rev-vdW-DF2 predicts that the reaction C2H6* → 2 CH3* on Sc/Si-terminated ScSi(010) (axes c < a < b) has a breaking C–C bond length in the transition state of 2.12 Å, an imaginary frequency of the transition state (magnitude, rigid slab) of 546 cm-1, a transition-state net Bader charge of the adsorbate of -0.60 e and a ZPE(TS) − ZPE(reactant state) of -0.18 eV.